According to mBEEF, Au2Al2Se3S [P1] (remark: doubtful: it includes the strain energy of another functional's geometry) has an AuAlS$_2$–AuAlSe$_2$ mixing energy (P2/c endmembers as reference) of 8.660 meV atom⁻¹.
At the sX-LDA level, monoclinic AuAlSeS [P2] (remark: doubtful: it includes the strain energy of another functional's geometry) shows an AuAlS$_2$–AuAlSe$_2$ mixing energy (P2/c endmembers as reference) of 6.996 meV atom⁻¹.